compound; space group; case; functional; remark; result
thermal ALD of TiSi2 on Si/Ti-terminated C54-TiSi2(131) (axes a < b < c) from Ti(CH3)2Cp2, then SiH3N(CH3)2; -; doses: 10 Pa for 2 s then 100 Pa for 10 s, with 5 s purges; a mean-field microkinetic model on optB88-vdW//rev-vdW-DF2 (worse than guessing on published processes); "this model missed its lab check; the model has no sink for the precursor's carbon, so any that stays limits growth; saturation is unsure, as dense layers rebuild the surface; no growth of TiSi2, with solid C favoured; that may be false, as this functional puts deposition too far uphill"; "net GPC (Si, 200 °C) 0.00 atoms/nm²; net GPC (Ti, 200 °C) 0.00 atoms/nm²; net GPC (Si, 300 °C) 0.00 atoms/nm²; net GPC (Ti, 300 °C) 0.00 atoms/nm²; net GPC (Si, 400 °C) 0.00 atoms/nm²; net GPC (Ti, 400 °C) 0.00 atoms/nm²"
clean Al0.25Ga0.75N(0001) with N adatoms; -; reaction 2 N (adatoms) → N2(g) (desorption of a group V dimer) at two adatoms in neighbouring hollows (bare N and bare N), not counting the cost of moving one adatom there from the 2×2 pattern, 1.04 nm² cell; RPBE//r2SCAN+rVV10; "not checked against measurements; one random arrangement of the alloy"; reaction energy to the separated products -0.54 eV
wurtzite AlN; P63mc; Mg on Al's site next to Sc on Al's site, charge 0, spin 1/2, about Cs symmetry, nucleus: N with 2 Al at 1.84 Å, 1 Mg at 1.99 Å and 1 Sc at 2.05 Å, 3.22 Å from the atom with the most spin; r2SCAN on HSE06 geometries; -; "C_Q(¹⁴N) -0.60 MHz; net spin within the atom's Voronoi cell 0.092 electrons"
bare (110) surface of RuO2; -; ordered monolayer of the carboxylic acid C5H10O2 (R-COOH → RCOO* + H*, R = butyl, H* on a surface anion), 2-molecule cell, 3.4 molecules/nm²; BEEF-vdW on rev-vdW-DF2 geometries; "this kind of calculation missed its lab check; r2SCAN+rVV10's magnetism here may be an artefact; such changes were mostly too negative; without spin, though the layer may be magnetic"; work function shift ΔΦ on coating -0.66 eV
NbP; I41md; free-standing 0.67 nm thick (100) film, 4 atomic layers, with 2.6 O atoms/nm² adsorbed in an ordered layer on the top face, 300 K, current along [010]; RPBE on rescaled r2SCAN geometries; "not checked against measurements; functionals differ widely on its moments"; "ballistic conductance per unit width G/W 2.41 G₀/nm; area-specific ballistic conductance G_bal/A 0.277 ×10¹⁵ S/m²; bulk-normalized ballistic conductance per area 4.46; conductivity relative to bulk at the same constant relaxation time 2.28; fraction of the adsorbate-free film's ballistic conductance along the same lattice direction 0.589"
amorphous indium gallium zinc oxide with an atomic ratio of In:Ga:Zn = 2:1:3; -; Ga atom (bonded to 4 O at 1.81 to 1.97 Å), non-defective cell, melt-quench realization 7; HSE06 on r2SCAN geometries; "such values missed their lab check; a learned potential made the glass; the sign means little, as η is near 1"; ⁷¹Ga QCC (C_Q) 23.7 MHz
wurtzite-type GaN with lithium substituted on 4.17% and tantalum on 4.17% of the cation sites; -; zero stress, single Ga44Li2Ta2N48 SQS, monodomain state; r2SCAN+rVV10; -; "clamped-ion contribution to the piezoelectric constant e33 -0.88 C/m²; e33^int 1.75 C/m²; clamped-ion elastic stiffness C33 446 GPa"
a C dangling bond (backed by three Si) near the interface of SiO2 on the polar faces of 4H-SiC (model 4); -; 0.7 Å into the 4H-SiC from interface 2, the C face, (000-1), of 4H-SiC against SiO2, total charge 0, reaction: C• + H2 → C-H + H; r2SCAN + harmonic transition-state theory; "one path at one site in one model; only H's modes are counted; no tunnelling; the same calculation in HSE06 missed its lab check"; "forward-rate isotope ratio, H over D, at T = 125 °C 4.3; forward-rate isotope ratio, H over D, at T = 400 °C 2.8; KIE (k_H/k_D) of the reverse reaction at 125 °C 2.7; KIE (k_H/k_D) of the reverse reaction at 400 °C 2.0"